{"formula": "Ni4LaSi", "sg": "Cmmm", "case": "temperature: 1600", "xc": "PET-MAD, by classical dynamics", "mean αL (300–1600 K) from uMLIP molecular dynamics [×10⁻⁶ K⁻¹]": 15.2}
{"formula": "AlNb3C", "sg": "Cmcm", "case": "temperature: 1600", "xc": "PET-MAD, by classical dynamics", "mean αL (300–1600 K) from uMLIP molecular dynamics [×10⁻⁶ K⁻¹]": 8.7}